formula, symmetry, functional, temperature coefficient of resistivity at 300 K [% per K], volume resistivity at 77 K [μΩ-cm], "ρ_wire (8 nm, 300 K, best of three axes) [μΩ-cm]", current-weighted electron mean free path at 300 K [nm], Drude lifetime τ_D at T = 300 K [fs], electronic contribution to the thermal conductivity at 300 K (Wiedemann–Franz law) [W/mK]
Dy4NiGa12, Im-3m, r²SCAN, 0.35, 4.5, 59, 12, 16, 28
ordered TiGa0.2Al0.8, #123, r²SCAN, 0.38, 2.1, 21, 5.9, 12, 42
Tm2AlSi2, #71, r²SCAN, 0.39, 2.9, 24, 7.4, 11, 30
Zr2Al3, #43, r²SCAN, 0.38, 4.8, 38, 6.0, 14, 21
Y3Ir2In3, P-62m, r²SCAN, 0.34, 12, 56, 4.0, 6.0, 14
bcc niobium, -, r²SCAN, 0.35, 3.4, 25, 2.4, 3.0, 38
HoIrSn, #189, r²SCAN, 0.34, 12, 44, 4.6, 7.2, 13
Li2AgSn, #216, r²SCAN, 0.37, 1.5, 24, 14, 12, 81
W2N (ditungsten nitride), #194, PBEsol + SOC, 0.39, 3.0, 31, 4.6, 8.8, 31
ScCo2Si2, I4/mmm, r²SCAN, 0.40, 1.4, 19, 11, 21, 53
Sm2Pd2In, #127, r²SCAN, 0.34, 8.4, 49, 5.0, 8.7, 19
Ir3Cu, #166, PBEsol + SOC, 0.36, 1.3, 12, 8.1, 12, 84
V2GaC, P63/mmc, r²SCAN, 0.44, 1.7, 27, 5.8, 14, 34
Li3Pb, #225, r²SCAN, 0.37, 2.6, 31, 9.0, 9.2, 47
Sr3Ir4Ga4, I-43m, PBEsol + SOC, 0.35, 22, 160, 3.0, 9.2, 6.3
TmAl, #57, r²SCAN, 0.36, 12, 58, 4.0, 11, 10
Ca5Pd6Ge6, Im-3m, r²SCAN, 0.36, 3.3, 50, 12, 16, 37
PaO2, Fm-3m, PBEsol + SOC, 0.45, 3.2, 72, 3.4, 13, 15
Nb3B2, #127, r²SCAN, 0.43, 0.62, 18, 18, 25, 83
SrPtGe3, #107, r²SCAN, 0.36, 3.7, 39, 8.7, 9.8, 34
LaPt2Zn2, #139, PBEsol + SOC, 0.34, 5.6, 35, 6.0, 8.7, 29
BaIn4, #139, r²SCAN, 0.34, 6.1, 55, 12, 12, 27
LaPt, #63, PBEsol + SOC, 0.34, 4.0, 22, 7.0, 11, 39
CaIr2Si2, I4/mmm, r²SCAN, 0.40, 1.4, 25, 16, 21, 65
LaRhBN, #129, r²SCAN, 0.43, 2.0, 45, 13, 18, 41
Sc3Rh4In, #166, r²SCAN, 0.37, 2.7, 77, 25, 61, 40
HfRuSb, #216, r²SCAN, 0.35, 9.2, 65, 2.3, 5.5, 14
RhSe2 (rhodium diselenide), #62, GGA-PBEsol, 0.36, 16, 140, 5.4, 18, 7.0
V4AlC3 MAX phase, P63/mmc, r²SCAN, 0.46, 2.0, 45, 6.3, 21, 20
CeRh3, Pm-3m, PBEsol + SOC, 0.36, 2.0, 18, 7.2, 14, 61
MgZrBi, #129, PBEsol + SOC, 0.36, 2.4, 34, 23, 41, 47
TmMgIn, #189, r²SCAN, 0.35, 5.3, 41, 25, 42, 27